[r2SCAN ΔSCF on r2SCAN+rVV10 geometries] bare (110)-oriented surface of rutile-structured TiO2, C atom (in C2H3O2; bonded to 2 O and C) of reacted acetic acid (split into C2H3O2 (on Ti) and H (on O)), coverage 0.87 per nm² (remark: other products may be lower; less sure, as electrons probably drifted into a level that the hole pulls down): C 1s BE (vs. E_vac of the adsorbate-free surface, one-point calibration to experiment) = 294.60 eV
[DFT (r2SCAN)] CdS (F-43m, #216), in tension along [100], other stresses relaxed: ΔV/V_0 at 15% tensile strain = 1.9 %, ΔV/V_0 at 17.5% tensile strain = 2.3 %, ΔV/V_0 at 20% tensile strain = 2.8 %, ΔV/V_0 at 22.5% tensile strain = 3.4 %
[r2SCAN+rVV10] nitrogen ad-atom on a free-standing GaS sheet one layer thick: preferred charge state when the Fermi level lies at the middle of the band gap = 0.00 e
[HISS] zinc-blende AsGa, Ga–vacancy complex (Ga_As–Va_As), net spin 0 μB at charge +1 and 1 μB at charge 0, in a metastable form at charge 0 (remark: such barriers missed their lab check, and real ones can be far lower): E_b (Marcus), electron capture, q = +1 = 0.06 eV, classical barrier to hole trapping by the defect in charge state 0, from configuration-coordinate curves = 0.14 eV, activation barrier for capture of a hole at charge 0, Marcus model = 0.00 eV
[HISS] nitrogen vacancy near the interface of (1-100)-oriented GaN with Si3N4, 2.5 Å into the amorphous Si3N4 from interface 2, at a site bonded to 3 Si, Fermi level at the VBM of GaN, against N2 molecules (remark: one site in one model; not converged with the cell's size; not checked against measurements): defect formation energy in charge state +3 = -3.69 eV
[DFT (PBEsol)] Σ9 (221)[1-10] symmetric tilt GB in fcc Au with substitutional Sn, one Sn atom per 0.51 nm² of boundary, pulled along its normal at 0 K with the lateral lattice held, 76-site bicrystal 5.8 Å across at its narrowest with boundaries 13 Å apart, strain counted from the clean bicrystal's length, tension positive (remark: not fully relaxed): normal traction at 13.5% strain = 7.2 GPa, normal traction at 15% strain = 7.2 GPa, normal traction at 18% strain = 6.6 GPa, normal traction at 21% strain = 7.2 GPa
[DFT (r2SCAN)] O vacancy near the amorphous SiO2/β-Ga2O3(-201) interface, 3.8 Å into the β-Ga2O3 from interface 2, at a site bonded to 3 Ga (remark: one site in one model; the same calculation in HSE06 missed its lab check): (+2/0) charge transition level above the VBM of β-Ga2O3 = 1.79 eV
[RPBE] Al6Re (Cmcm), interstitial O next to a vacancy of Al, vacancy on the 8e Al site (remark: not checked against measurements; probably only metastable against splitting into two defects): defect formation energy relative to the lowest-energy O site at the Al-rich limit where a native defect becomes spontaneous = 2.22 eV, defect formation energy relative to the lowest-energy O site at the Re-rich limit where a native defect becomes spontaneous = 1.80 eV, E_f − E_f,min for O sites at mid-range chemical potentials = 2.01 eV
[HSE06-D3//r2SCAN+rVV10] CH4 adsorbed on fluorinated bixbyite In2O3(111), with 10.1 F per nm², coverage 0.56 per nm², intact (remark: not checked against measurements; one of several forms of this termination): binding energy to the surface (negative if bound) = -0.27 eV
[B3LYP-D4/C-PCM with 12 explicit outer waters] aqueous [Hf(H3SiO4)(OH)2(H2O)3]⁺ ion, octahedral, singlet, ligand bound by 1 O, protonated at O ×3; ligand, in any protonation state: silicate: mean coordination bond length ⟨Hf–O_lig⟩ = 2.009 Å, average Hf–OH bond length = 2.014 Å, d_avg(Hf–OH₂) = 2.255 Å, number of solute–H···OH₂ hydrogen bonds to the outer waters = 9, n_HB accepted from outer-shell waters = 5
[DFT (r2SCAN)] Mo (Im-3m, #229), (100) cleavage through a layer of interstitial F, 2.52 F per nm² or 1 per 4 primitive cells of the plane, neutral cell, cut between atomic planes 1.58 Å apart, with F on the relaxed surface after cleaving (remark: r2SCAN probably overstates the clean faces' magnetism): net Bader charge of fluorine = -0.74 e, shortest F-Mo interatomic distance = 2.137 Å, F height above the topmost host atom = 1.69 Å
[B2GP-PLYP-D3(BJ)//ωB97X-D3(BJ)] gas-phase dissociative electron attachment e⁻ + Y(NH2)(OEt)2 → Y(OEt)2⁻ + NH2 (remark: not checked against measurements): E_th (thermochemical, 0 K) = 3.21 eV
[rev-vdW-DF2 with HSE06 band edges] MgSe4Zn3 (P-43m, #215), Na substituting for Zn, an ordered alloy, with the pure elements as reservoirs (remark: not checked against measurements): defect formation enthalpy with the Fermi energy at midgap = 0.45 eV, favoured charge state with the Fermi energy at the middle of the band gap = -1 e
[harmonic transition-state theory on optB88-vdW//rev-vdW-DF2] reaction Co(CO)3(NO)* → Co(CO)2(NO)* + CO* on the Co/Si termination of CoSi(100) precovered by I at 4.3 per nm², 1.17 nm² cell (remark: the same calculation in rev-vdW-DF2 missed its lab check on clean surfaces' barriers; the surface itself rearranges; an adsorbed state may be short-lived; the barrier may be far too high, as the top wasn't joined to the reactant; no saddle, as the path falls straight to the products; may be too fast, as any rise to the separated fragments isn't counted): log10(k_1/s⁻¹), forward step, T = 200 °C = 4.9, log10(k_1/s⁻¹), forward step, T = 300 °C = 6.2, log10(k_1/s⁻¹), forward step, T = 400 °C = 7.2
[r2SCAN ΔSCF] W(110)/amorphous HfO2/W(110) with an excess of 6.2 O atoms nm⁻², O atom (bonded to 3 W at 2.06 to 2.35 Å and 1 Hf at 2.06 Å; 2.6 Å from the defect's centre; 1.4 Å outside the electrode's outer plane) at interstitial O (1.3 Å outside the electrode's outer plane) in a stack (remark: atoms' shifts narrowly missed their lab check; one small model of the interface; the stack has a lower, rebuilt form; includes a wider rearrangement of the stack): O 1s core-level shift (CLS) referenced to the same atom in the defect-free cell = 0.53 eV
[r2SCAN molecular dynamics] 1L MoS2 with 2.9 Cl_S substitutions per nm², recoil ejection of Mo from the surface, kick along the outward normal to the Mo atom, which has 4 Mo-S and 2 Mo-Cl bonds to the surface and lies 1.90 Å below the highest atom, 1.40 nm² cell at 0 K (remark: not checked against measurements; it passes close to another atom; from the kinematics of one elastic head-on hit from behind, so not a sputtering threshold): minimum He ion energy needed to transfer the threshold recoil energy = 77.3 eV, minimum Ne ion energy needed to transfer the threshold recoil energy = 20.7 eV, minimum Ar ion energy needed to transfer the threshold recoil energy = 14.3 eV, minimum Kr ion energy needed to transfer the threshold recoil energy = 11.9 eV, minimum Xe ion energy needed to transfer the threshold recoil energy = 12.2 eV, threshold incident electron energy E_th for knock-on ejection = 379 keV
[PBEsol ΔSCF on r2SCAN+rVV10 geometries] clean m-HfO2(001), surface Hf atom (bonded to 6 O, and to Cl of the adsorbate; 1.1 Å below the adsorbate-free surface's top heavy atom) beside intact adsorbed BCl3, coverage 0.95 per nm² (remark: its lab check passed, but had no case like this; the surface is metastable, as it has a lower form; its calibration, in a metal, may not carry over; at best metastable, as a reacted form is lower; a bond of the surface opens; less sure for a transition metal in a compound): Hf 4f7/2 BE (vs. E_vac of the adsorbate-free surface, one-point calibration to experiment) = 21.51 eV
[PBEsol on r2SCAN geometries] Si(100)-(2×1) with 0.5 ML NH2 and 0.5 ML H, one of each on every dimer, NH2 on the same side of every dimer in the row, recoil ejection of H from the surface, kick along the outward normal to the H atom, which has 1 H-Si bond to the surface and lies 0.89 Å below the highest atom, 1.18 nm² cell at 0 K (remark: the same calculation in r2SCAN missed its lab check on differences between elements' cohesive energies): unrelaxed removal energy of neutral H (all atoms fixed) = 3.49 eV
[LAK on r2SCAN geometries] amorphous mixed oxide of indium, gallium and zinc in the atomic proportions 2:1:3, In atom (bonded to 4 O; to 5 O without the defect; 2.39 Å from the defect) at an O vacancy (charge +2; the missing O was bonded to 3 In and 1 Zn; nearest metals Zn at 2.1 Å, In at 2.2 Å, In at 2.4 Å, In at 2.6 Å and In at 3.5 Å) (remark: such values missed their lab check, which had only other elements; a learned potential made the glass; includes a lasting rearrangement of the glass): C_Q (e²qQ/h) of ¹¹⁵In = 210 MHz
[HSEsol] α-quartz O2Si, vacancy–H complex (Va_Si–H_i), in its lowest form at each charge (remark: not checked against measurements): (1+/0) CTL above the VBM = 2.50 eV
[PBEsol on HSE06 geometries] wurtzite GaN (P6_3mc, #186), K substituting for Ga, charge +1, spin 3/2, about Cs symmetry, nucleus: Ga with 4 N at 1.92 to 1.94 Å, 1.94 Å from the atom with the most spin, mean of 4 alike (remark: a state with opposed spins is lower; the ground state is unsure; the isotropic part lacks core polarization): ⁶⁹Ga isotropic hyperfine coupling = -24.4 MHz, dipolar hyperfine coupling T(⁶⁹Ga) (A∥ = A_iso + 2T) = 0.68 MHz
[RPBE//rev-vdW-DF2] SiH4 adsorbed on the I-precovered Si-terminated C54-TiSi2(111) surface (5.9 I/nm²), 1.36 nm² cell (remark: the same calculation in rev-vdW-DF2 missed its lab check on clean surfaces; the layer has a lower arrangement that the search missed): ΔE_ads (negative for stable adsorption) = 0.31 eV
[DFT (r2SCAN)] amorphous InGaZnO4 generated with a cooling rate of 3 K/ps, Zn atom (neighbours O at 2.00, 2.00, 2.19 and 2.28 Å; H at 1.59 Å; nearest metal Zn at 2.96 Å; 1.59 Å from the defect) at interstitial H (charge -1; as H on metal; nearest metals Zn at 1.6 Å, Ga at 1.7 Å, Zn at 3.0 Å, Ga at 3.2 Å and In at 3.3 Å) (remark: such values missed their lab check; a learned potential made the glass; usually not the lowest form at this charge): nuclear quadrupole coupling constant C_Q of ⁶⁷Zn = 31.3 MHz, EFG tensor asymmetry = 0.82
[HSE06//r2SCAN+rVV10] initially bare diamond(100), with symmetric dimers (2×1), after adsorbing 7.9 HCl per nm², 1.01 nm² cell (remark: r2SCAN+rVV10 missed its lab check on level shifts; r2SCAN+rVV10's magnetism here may be an artefact): valence-band maximum (VBM) of the upper half-slab on the absolute vacuum scale = -7.08 eV, LUMO level of the upper half of the slab relative to vacuum = -1.22 eV